We ran DFT (r2SCAN) on RhPt5 (Cmmm) (+1.5% biaxial strain in the (010) plane) and found that its largest Pt–ligand distance in the first coordination shell is 2.811 Å and its strain along the (010) plane normal is -1.967 %.

We ran DFT (r2SCAN) on Pt2P3N (P21) (-1.5% uniaxial strain along [010]) and found that its largest Pt–ligand distance in the first coordination shell is 2.426 Å and its strain averaged over the two transverse directions is 0.324 %.

We ran r²SCAN+D3(BJ) on ordered PtS0.5Se1.5 (Cm) (at 2 GPa) and found that its largest Pt–ligand distance in the first coordination shell is 2.516 Å and its ΔV/V is -5.812 %.

When B19 NbPt (-0.8% uniaxial strain along [001]) is calculated with DFT (r2SCAN), the largest Pt–ligand distance in the first coordination shell is 2.898 Å and the strain averaged over the two transverse directions is 0.224 %.

We ran DFT (r2SCAN) on La4NiPt3Si4 (C2) (at 1.5 GPa) and found that its largest Pt–ligand distance in the first coordination shell is 2.475 Å and its ΔV/V is -1.340 %.

When CoPt3 (C2/m) (+1.2% biaxial strain in the (001) plane) is calculated with DFT (r2SCAN), the largest Pt–ligand distance in the first coordination shell is 2.810 Å and the strain along the (001) plane normal is -1.199 %.

We ran r²SCAN+rVV10 on Sn2PtS3Se3 (Cm) (at 3 GPa) and found that its largest Pt–ligand distance in the first coordination shell is 2.508 Å and its ΔV/V is -7.607 %.

We ran r²SCAN+D3(BJ) on PtS2Cl6 (P-1) (at 2 GPa) and found that its largest Pt–ligand distance in the first coordination shell is 2.304 Å and its ΔV/V is -9.496 %.

We ran DFT (r2SCAN) on PtAu3 (C2/m) and found that its largest Pt–ligand distance in the first coordination shell is 2.940 Å.

When Pt3TeS5 (Cm) (+1.5% uniaxial strain along [010]) is calculated with r²SCAN+D3(BJ), the largest Pt–ligand distance in the first coordination shell is 2.633 Å and the strain averaged over the two transverse directions is -0.838 %.

When MoPt3 (Pmmn) is calculated with DFT (r2SCAN), the largest Pt–ligand distance in the first coordination shell is 2.844 Å.

When Ru2PtNi (Cmmm) (+1.6% biaxial strain in the (100) plane) is calculated with DFT (r2SCAN), the largest Pt–ligand distance in the first coordination shell is 2.697 Å and the strain along the (100) plane normal is -1.462 %.